DFT results

r2SCAN+rVV10 run on bare surface of noncrystalline InGaZnO₄, etch step CH2F2(g) → CH2F (on 1 O) + F (on 2 Zn) (CH2F2 breaking its C-F bond), simulation box with 1.16 nm² in-plane area (remark: one patch of a glass that a learned potential made) finished: fluorine–carbon separation in the transition state for the bond that breaks = 1.92 Å, TS imag. freq. (lower limit) = 410 cm^-1
rev-vdW-DF2 on r2SCAN+rVV10 geometries run on bond-switching model of amorphous SiO₂ at normal density, one H2 molecule, energetically preferred site in one glass model, centered 2.81 Å from the nearest atom of the unperturbed network, closest approach H–O at 2.57 Å (remark: not checked against measurements; the glass is a bond-switching model) finished: insertion energy (from the gas phase, negative when bound) = -0.09 eV